Computed values

r2SCAN+rVV10 predicts that a single CuInP2S6-type layer of CuBiP2Se6 (uniform polarization reversal at fixed lattice, starting with the dipole pointing up, s is the path length over all atoms) (remark: not checked against measurements) has a height of the mobile cation above the layer's middle at s = 0.33 Å of 1.02 Å, a height of the mobile cation above the layer's middle at s = 0.71 Å of 0.74 Å, a height of the mobile cation above the layer's middle at s = 1.01 Å of 0.54 Å, a height of the mobile cation above the layer's middle at s = 1.29 Å of 0.40 Å, a height of the mobile cation above the layer's middle at s = 1.79 Å of 0.16 Å and a height of the mobile cation above the layer's middle at s = 2.13 Å of 0.00 Å.